compound & symmetry & case & method & result \\
\hline
LiMgPtPb & F-43m & - & DFT (PBEsol) & density of states within about 0.2 eV of the Fermi level 0.265 states/eV per atom; mean Fermi velocity 9.633 10⁵ m/s; shear modulus (Hill average) 30.86 GPa; Young's modulus (Hill average) 82.20 GPa; elastic constant C11 99.62 GPa; elastic constant C12 72.28 GPa \\
Ta$_3$Cu$_4$ & I4/mmm, tetragonal & - & MS-B86bl & volume 14.3 Å³ per atom \\
urea phase IV (CH$_4$N$_2$O) & - & pressure: 1 GPa & r2SCAN+D3(BJ) & volume 7.6 Å³ per atom \\
Bi$_2$LaGaO$_6$ & R3, rhombohedral & using the Bi$_2$LaAlO$_6$ cell parameters & HSE06 hybrid DFT & calculated smallest direct gap 4.157 eV; median energy of the optical transitions 8.015 eV \\